First-principles data

With RPBE, we obtain for Co diffusion along the Σ7 (21-30)[0001] symmetric tilt grain boundary in hcp Ru (remark: the same calculation in r2SCAN missed its lab check) a segregation energy from its most stable site in bulk Ru (negative if bound) of -0.42 eV.